We ran transition-state theory with Eckart tunneling on ωB97M-V//ωB97X-D3(BJ) on the bimolecular gas-phase exchange GeCl4 + Zn(C2H5)2 → GeCl3CH2CH3 + Zn(C2H5)Cl (remark: not checked against measurements) and found that its log10 of the ratio of reaction rate to collision rate at 100 °C in the high-pressure limit is -15.0, its log10 of the ratio of reaction rate to collision rate at 200 °C in the high-pressure limit is -13.1, its log10 of the ratio of reaction rate to collision rate at 300 °C in the high-pressure limit is -11.9 and its log10 of the ratio of reaction rate to collision rate at 400 °C in the high-pressure limit is -11.0.
When the gas-phase ligand exchange Cu(acac)2 + SiH2Cl2 → Cu(acac)Cl + SiH2ClOC(CH3)(CHC(CH3)(O)) (acac: acetylacetonate) is calculated with transition-state theory with Eckart tunneling on ωB97M-V//ωB97X-D3(BJ) (remark: not checked against measurements), the log10 of the ratio of reaction rate to collision rate at 100 °C in the high-pressure limit is -13.5, the log10 of the ratio of reaction rate to collision rate at 200 °C in the high-pressure limit is -12.1, the log10 of the ratio of reaction rate to collision rate at 300 °C in the high-pressure limit is -11.1 and the log10 of the ratio of reaction rate to collision rate at 400 °C in the high-pressure limit is -10.4.
We ran transition-state theory with Eckart tunneling on ωB97M-V//ωB97X-D3(BJ) on the gas-phase reaction Hf(MeCp)2(CH3)2 + cyclo[OSiH2OSiH2] → Hf(OSiH2OSiH2CH3)(MeCp)2(CH3) (second reactant: a molecular model of a siloxane ring of two Si; surface modeled: silica) (remark: not checked against measurements; overstated, as the saddle lies below the reactants) and found that its log10 of the ratio of reaction rate to collision rate at 100 °C in the high-pressure limit is -7.5, its log10 of the ratio of reaction rate to collision rate at 200 °C in the high-pressure limit is -7.5, its log10 of the ratio of reaction rate to collision rate at 300 °C in the high-pressure limit is -7.4 and its log10 of the ratio of reaction rate to collision rate at 400 °C in the high-pressure limit is -7.3.
We ran transition-state theory on optB88-vdW//r2SCAN+rVV10 on the reaction Mo(PhEt)2 → C16H19Mo* + H* (by C-H scission; Mo(PhEt)2 = bis(ethylbenzene)molybdenum) at a full inhibitor layer of bis(dimethylamino)dimethylsilane (bound by SiMe2(NMe2)2 → SiC6H17N2* + ½ H2; 2.0 per nm²), less one molecule per cell, on clean Mo(110) (1.54 nm² surface unit cell, gas-phase pressure of 10 Pa) (remark: not checked against measurements; a spectator ligand has slipped on or left its metal; a structure isn't fully relaxed; with estimated vibrations) and found that its log10 of the reactive sticking probability at 250 °C is 0.0.
We ran transition-state theory on ωB97M-V//r2SCAN+rVV10 on the reaction N-H* + HfCl4 → N-HfCl3* + HCl at a full inhibitor layer of butylamine (bound by BuNH2 → C4H11N*; 1.7 per nm²) on amorphous Si3N4 with 4.3 NH2 and 4.3 NH per nm² (1.16 nm² cell, gas at 10 Pa) (remark: not checked against measurements; its edge-sharing tetrahedra may be unusually reactive; no saddle was found; one patch of a glass that a learned potential made; the products lie above the transition state; the slab has a lower form; with estimated vibrations) and found that its log10 of the reactive sticking probability at 250 °C is 0.0.
When the gas-phase insertion TiI4 + SiF2 → Ti(SiF2I)I3 is calculated with transition-state theory with Eckart tunneling on ωB97M-V//ωB97X-D3(BJ) (remark: this method missed its lab check on rates; overstated, as the saddle lies below the reactants; may be far slower at low pressure), the log10 of the ratio of reaction rate to collision rate at 100 °C in the high-pressure limit is -3.9, the log10 of the ratio of reaction rate to collision rate at 200 °C in the high-pressure limit is -4.0, the log10 of the ratio of reaction rate to collision rate at 300 °C in the high-pressure limit is -4.1 and the log10 of the ratio of reaction rate to collision rate at 400 °C in the high-pressure limit is -4.2.
When the gas-phase silylation ZrCl4 + Si2H6 → Zr(SiH3)Cl3 + SiH3Cl is calculated with transition-state theory with Eckart tunneling on ωB97M-V//ωB97X-D3(BJ) (remark: not checked against measurements), the log10 of the ratio of reaction rate to collision rate at 100 °C in the high-pressure limit is -25.9, the log10 of the ratio of reaction rate to collision rate at 200 °C in the high-pressure limit is -21.5, the log10 of the ratio of reaction rate to collision rate at 300 °C in the high-pressure limit is -18.6 and the log10 of the ratio of reaction rate to collision rate at 400 °C in the high-pressure limit is -16.5.
When the reaction [C6H6N]* + Ru(EtCp)2 → EtCp* + [C6H6N]Ru(EtCp)* (Ru(EtCp)2 = bis(ethylcyclopentadienyl)ruthenium) at a full inhibitor layer of aniline (bound by aniline → C6H6N* + ½ H2; 4.5 per nm²), less one molecule per cell, on clean TiN(100) surface (1.78 nm² surface unit cell, gas-phase pressure of 10 Pa) is calculated with transition-state theory on optB88-vdW//r2SCAN+rVV10 (remark: not checked against measurements; a lower path may exist; from a constrained structure, not a true saddle; with estimated vibrations), the log10 of the reactive sticking probability at 250 °C is -42.8.
We ran transition-state theory on optB88-vdW//r2SCAN+rVV10 on the reaction SiH3(NiPr2) → SiH2(NiPr2)* + H* (SiH3(NiPr2) = (diisopropylamino)silane) on clean Cu(111) (0.88 nm² surface unit cell, gas-phase pressure of 10 Pa) (remark: r2SCAN+rVV10 missed its lab check on sticking probabilities; no saddle was found) and found that its log10 of the reactive sticking probability at 250 °C is 0.0.
We ran transition-state theory on optB88-vdW//r2SCAN+rVV10 on the reaction [C6H6N]* + MoCl5 → Cl* + [C6H6N]MoCl4 at a full inhibitor layer of aniline (bound by aniline + OH* → C6H6N* + H2O; 4.2 per nm²) on Cu2O(100) with 5.6 bridging OH/nm² (model of native copper oxide) (1.43 nm² surface unit cell, gas-phase pressure of 10 Pa) (remark: not checked against measurements; a surface atom is drawn up, over an unknown barrier; from a constrained structure, not a true saddle; its electronic state is in doubt; with estimated vibrations) and found that its log10 of the reactive sticking probability at 400 °C is -14.5.
We ran transition-state theory with Eckart tunneling on ωB97M-V//ωB97X-D3(BJ) on the gas-phase protolysis MoH2Cp2 + HCOOH → MoH2(HCOO)Cp + CpH (remark: this method missed its lab check on rates; needs a change of spin, so may be far slower) and found that its base-10 logarithm of the high-pressure-limit probability of reaction per collision on the singlet potential energy surface at 100 °C is -25.8, its base-10 logarithm of the high-pressure-limit probability of reaction per collision on the singlet potential energy surface at 200 °C is -21.5, its base-10 logarithm of the high-pressure-limit probability of reaction per collision on the singlet potential energy surface at 300 °C is -18.6 and its base-10 logarithm of the high-pressure-limit probability of reaction per collision on the singlet potential energy surface at 400 °C is -16.6.
We ran transition-state theory with Eckart tunneling on ωB97M-V//ωB97X-D3(BJ) on the bimolecular gas-phase exchange SiBr4 + BH3 → SiHBr3 + BH2Br (remark: not checked against measurements) and found that its log10 of the ratio of reaction rate to collision rate at 100 °C in the high-pressure limit is -12.5, its log10 of the ratio of reaction rate to collision rate at 200 °C in the high-pressure limit is -10.6, its log10 of the ratio of reaction rate to collision rate at 300 °C in the high-pressure limit is -9.4 and its log10 of the ratio of reaction rate to collision rate at 400 °C in the high-pressure limit is -8.6.
We ran transition-state theory with Eckart tunneling on ωB97M-V//ωB97X-D3(BJ) on the TaI4 + CH3I abstraction channel of the gas-phase TaI5 + CH3 reaction (remark: not checked against measurements; strong spin-orbit coupling is left out) and found that its log10 of the ratio of reaction rate to collision rate at 100 °C in the high-pressure limit is -4.7, its log10 of the ratio of reaction rate to collision rate at 200 °C in the high-pressure limit is -4.4, its log10 of the ratio of reaction rate to collision rate at 300 °C in the high-pressure limit is -4.2 and its log10 of the ratio of reaction rate to collision rate at 400 °C in the high-pressure limit is -4.1.
We ran transition-state theory on optB88-vdW//r2SCAN+rVV10 on the reaction SiH(NMe2)3 → Si(NMe2)3* + H* (SiH(NMe2)3 = tris(dimethylamino)silane) on clean W(110) (1.13 nm² surface unit cell, gas-phase pressure of 10 Pa) (remark: r2SCAN+rVV10 missed its lab check on sticking probabilities; an upper limit; no saddle was found) and found that its log10 of the reactive sticking probability at 250 °C is 0.0.
We ran transition-state theory on HSE06-D3(BJ)//r2SCAN+rVV10 on the reaction O-H* + Hf(OtBu)4 → O-Hf(OtBu)3* + tBuOH (Hf(OtBu)4 = tetrakis(tert-butoxo)hafnium) at a full inhibitor layer of bis(dimethylamino)dimethylsilane (bound by SiMe2(NMe2)2 + H* → SiC4H12N* + C2H7N; 1.7 per nm²) on OH-terminated amorphous HfO2 (6.7 OH nm⁻²) (1.19 nm² surface unit cell, gas-phase pressure of 10 Pa) (remark: not checked against measurements; a higher saddle may lie on the way; a surface atom is drawn up, over an unknown barrier; an unconfirmed saddle; one patch of a glass that a learned potential made; with estimated vibrations) and found that its log10 of the reactive sticking probability at 250 °C is -13.6.
We ran transition-state theory with Eckart tunneling on ωB97M-V//ωB97X-D3(BJ) on the bimolecular gas-phase exchange MoF6 + Al(CH3)2Cl → MoClF5 + Al(CH3)2F (remark: not checked against measurements) and found that its log10 of the ratio of reaction rate to collision rate at 100 °C in the high-pressure limit is -7.5, its log10 of the ratio of reaction rate to collision rate at 200 °C in the high-pressure limit is -7.0, its log10 of the ratio of reaction rate to collision rate at 300 °C in the high-pressure limit is -6.7 and its log10 of the ratio of reaction rate to collision rate at 400 °C in the high-pressure limit is -6.5.
We ran transition-state theory with Eckart tunneling on ωB97M-V//ωB97X-D3(BJ) on the homogeneous gas-phase silylation step SiHCl3 + Si2Cl6 → SiHCl2SiCl3 + SiCl4 (remark: not checked against measurements) and found that its log10 of the ratio of reaction rate to collision rate at 100 °C in the high-pressure limit is -46.3, its log10 of the ratio of reaction rate to collision rate at 200 °C in the high-pressure limit is -37.7, its log10 of the ratio of reaction rate to collision rate at 300 °C in the high-pressure limit is -32.1 and its log10 of the ratio of reaction rate to collision rate at 400 °C in the high-pressure limit is -28.2.
When the gas-phase abstraction Ir(MeCp)(chd) + NH2 → Ir(cyclo[C(CH2)CHCHCHCH])(chd) + NH3 (chd: 1,3-cyclohexadiene) is calculated with transition-state theory with Eckart tunneling on ωB97M-V//ωB97X-D3(BJ) (remark: not checked against measurements), the log10 of the ratio of reaction rate to collision rate at 100 °C in the high-pressure limit is -7.9, the log10 of the ratio of reaction rate to collision rate at 200 °C in the high-pressure limit is -7.4, the log10 of the ratio of reaction rate to collision rate at 300 °C in the high-pressure limit is -7.0 and the log10 of the ratio of reaction rate to collision rate at 400 °C in the high-pressure limit is -6.6.
We ran transition-state theory on optB88-vdW//r2SCAN+rVV10 on the reaction OH* + OctPO3H2 → C8H18O3P* + H2O (OctPO3H2 = octylphosphonic acid) on OH-terminated amorphous Al2O3 (7.2 OH nm⁻²) (2.22 nm² surface unit cell, gas-phase pressure of 10 Pa) (remark: r2SCAN+rVV10 missed its lab check on sticking probabilities; no saddle was found; one patch of a glass that a learned potential made; the path is probably at a poor site; the slab has a lower form; with estimated vibrations) and found that its log10 of the reactive sticking probability at 250 °C is 0.0.
We ran transition-state theory with Eckart tunneling on ωB97M-V//ωB97X-D3(BJ) on the gas-phase addition MoOCl3 + CH3OH → Mo(CH3O)(OH)Cl3 (remark: not checked against measurements; may be far slower at low pressure) and found that its log10 of the ratio of reaction rate to collision rate at 100 °C in the high-pressure limit is -14.6, its log10 of the ratio of reaction rate to collision rate at 200 °C in the high-pressure limit is -13.0, its log10 of the ratio of reaction rate to collision rate at 300 °C in the high-pressure limit is -11.8 and its log10 of the ratio of reaction rate to collision rate at 400 °C in the high-pressure limit is -10.9.
We ran transition-state theory with Eckart tunneling on ωB97M-V//ωB97X-D3(BJ) on WO2Cl2 + HI → WO2ClI + HCl (gas-phase protonolysis) (remark: this method missed its lab check on rates) and found that its log10 of the ratio of reaction rate to collision rate at 100 °C in the high-pressure limit is -13.5, its log10 of the ratio of reaction rate to collision rate at 200 °C in the high-pressure limit is -11.5, its log10 of the ratio of reaction rate to collision rate at 300 °C in the high-pressure limit is -10.1 and its log10 of the ratio of reaction rate to collision rate at 400 °C in the high-pressure limit is -9.2.
When the gas-phase oxygen transfer Ru(dmbd)(CO)2 + N2O → RuO(dmbd)(CO)2 + N2 (dmbd: 2,3-dimethylbutadiene) is calculated with transition-state theory with Eckart tunneling on ωB97M-V//ωB97X-D3(BJ) (remark: this method missed its lab check on rates; spin-contaminated; part of the path wasn't followed, so the barrier may be higher), the log10 of the ratio of reaction rate to collision rate at 100 °C in the high-pressure limit is -17.6, the log10 of the ratio of reaction rate to collision rate at 200 °C in the high-pressure limit is -14.8, the log10 of the ratio of reaction rate to collision rate at 300 °C in the high-pressure limit is -13.0 and the log10 of the ratio of reaction rate to collision rate at 400 °C in the high-pressure limit is -11.7.
We ran transition-state theory with Eckart tunneling on ωB97M-V//ωB97X-D3(BJ) on the gas-phase reaction WCl5 + Si(OH)(OSiH3)3 → W(OH)Cl4 + SiCl(OSiH3)3 (second reactant: a molecular model of a lone silanol; surface modeled: silica) (remark: not checked against measurements; strong spin-orbit coupling is left out) and found that its log10 of the ratio of reaction rate to collision rate at 100 °C in the high-pressure limit is -11.5, its log10 of the ratio of reaction rate to collision rate at 200 °C in the high-pressure limit is -10.7, its log10 of the ratio of reaction rate to collision rate at 300 °C in the high-pressure limit is -10.2 and its log10 of the ratio of reaction rate to collision rate at 400 °C in the high-pressure limit is -9.8.
We ran transition-state theory on rev-vdW-DF2//r2SCAN+rVV10 on the reaction HfCp2Me2 → HfC12H16* (in which its Hf-C bond parts; HfCp2Me2 = bis(cyclopentadienyl)dimethylhafnium) on amorphous MoO3 slab with a surface OH density of 4.1 per nm², modeling the native oxide on molybdenum (1.46 nm² surface unit cell, gas-phase pressure of 10 Pa) (remark: this method missed its lab check on sticking probabilities; a spin crossing wasn't calculated; an upper limit; no saddle was found; one patch of a glass that a learned potential made) and found that its log10 of the reactive sticking probability at 250 °C is 0.0.
We ran transition-state theory with Eckart tunneling on ωB97M-V//ωB97X-D3(BJ) on the gas-phase ligand exchange NbBr5 + AlH3 → NbHBr4 + AlH2Br (remark: not checked against measurements; in ωB97M-V at 300 °C it's limited by collisions, so only an upper bound; overstated, as the saddle lies below the reactants) and found that its log10 of the ratio of reaction rate to collision rate at 100 °C in the high-pressure limit is 0.0, its log10 of the ratio of reaction rate to collision rate at 200 °C in the high-pressure limit is 0.0, its log10 of the ratio of reaction rate to collision rate at 300 °C in the high-pressure limit is 0.0 and its log10 of the ratio of reaction rate to collision rate at 400 °C in the high-pressure limit is 0.0.
We ran transition-state theory with Eckart tunneling on ωB97M-V//ωB97X-D3(BJ) (ωB97X-V for some structures) on the homogeneous gas-phase silylation step MoCl5 + SiH2Cl2 → Mo(SiHCl2)Cl4 + HCl (remark: not checked against measurements) and found that its log10 of the ratio of reaction rate to collision rate at 100 °C in the high-pressure limit is -18.5, its log10 of the ratio of reaction rate to collision rate at 200 °C in the high-pressure limit is -15.8, its log10 of the ratio of reaction rate to collision rate at 300 °C in the high-pressure limit is -14.0 and its log10 of the ratio of reaction rate to collision rate at 400 °C in the high-pressure limit is -12.7.
We ran transition-state theory on rev-vdW-DF2//r2SCAN+rVV10 on the reaction O-H* + MoO2Cl2 → O-MoO2Cl* + HCl on wurtzite CoO(0001) with 5.7 bridging OH per nm² (a model of cobalt's native oxide) (1.40 nm² cell, gas at 10 Pa) (remark: this method missed its lab check on sticking probabilities; a lower path may exist; a structure isn't fully relaxed; other bonds change too; this method nearly closes the oxide's gap) and found that its log10 of the reactive sticking probability at 250 °C is 0.0.
We ran transition-state theory with Eckart tunneling on ωB97M-V//ωB97X-D3(BJ) on the gas-phase ligand exchange Ni(CH2CHCH2)2 + AlCl3 → Ni(CH2CHCH2)Cl + Al(CH2CHCH2)Cl2 (remark: not checked against measurements; in ωB97M-V at 300 °C it's limited by the products' separation, so only an upper bound; a lower saddle may exist; overstated, as the saddle lies below the reactants) and found that its log10 of the ratio of reaction rate to collision rate at 100 °C in the high-pressure limit is -12.8, its log10 of the ratio of reaction rate to collision rate at 200 °C in the high-pressure limit is -9.6, its log10 of the ratio of reaction rate to collision rate at 300 °C in the high-pressure limit is -7.6 and its log10 of the ratio of reaction rate to collision rate at 400 °C in the high-pressure limit is -6.1.
When gas-phase abstraction from ZrCl4 by atomic hydrogen to form ZrCl3 and HCl is calculated with transition-state theory with Eckart tunneling on ωB97M-V//ωB97X-D3(BJ) (remark: not checked against measurements), the log10 of the ratio of reaction rate to collision rate at 100 °C in the high-pressure limit is -7.3, the log10 of the ratio of reaction rate to collision rate at 200 °C in the high-pressure limit is -6.0, the log10 of the ratio of reaction rate to collision rate at 300 °C in the high-pressure limit is -5.2 and the log10 of the ratio of reaction rate to collision rate at 400 °C in the high-pressure limit is -4.6.
When the addition reaction MoO2I2 + HCl → MoO(OH)ClI2 in the gas phase is calculated with transition-state theory with Eckart tunneling on ωB97M-V//ωB97X-D3(BJ) (remark: not checked against measurements; part of the path wasn't followed, so the barrier may be higher; may be far slower at low pressure), the log10 of the ratio of reaction rate to collision rate at 100 °C in the high-pressure limit is -12.7, the log10 of the ratio of reaction rate to collision rate at 200 °C in the high-pressure limit is -11.0, the log10 of the ratio of reaction rate to collision rate at 300 °C in the high-pressure limit is -9.8 and the log10 of the ratio of reaction rate to collision rate at 400 °C in the high-pressure limit is -9.0.
We ran transition-state theory with Eckart tunneling on ωB97M-V//ωB97X-D3(BJ) on the gas-phase reaction HCl + Si(OSiH3)3 → H + SiCl(OSiH3)3 (second reactant: a molecular model of an E′ centre, which is a threefold Si with an unpaired electron; surface modeled: silica) (remark: not checked against measurements) and found that its log10 of the ratio of reaction rate to collision rate at 100 °C in the high-pressure limit is -9.4, its log10 of the ratio of reaction rate to collision rate at 200 °C in the high-pressure limit is -8.2, its log10 of the ratio of reaction rate to collision rate at 300 °C in the high-pressure limit is -7.4 and its log10 of the ratio of reaction rate to collision rate at 400 °C in the high-pressure limit is -6.9.
We ran transition-state theory with Eckart tunneling on ωB97M-V//ωB97X-D3(BJ) on the gas-phase oxidative-addition pathway from Mo(CO)5 + HI to MoHI(CO)5 (remark: this method missed its lab check on rates; in ωB97M-V at 300 °C it's limited by collisions, so only an upper bound; part of the path wasn't followed, so the barrier may be higher; one step's saddle wasn't found in DFT; overstated, as the saddle lies below the reactants; may be far slower at low pressure) and found that its log10 of the ratio of reaction rate to collision rate at 100 °C in the high-pressure limit is 0.0, its log10 of the ratio of reaction rate to collision rate at 200 °C in the high-pressure limit is 0.0, its log10 of the ratio of reaction rate to collision rate at 300 °C in the high-pressure limit is 0.0 and its log10 of the ratio of reaction rate to collision rate at 400 °C in the high-pressure limit is 0.0.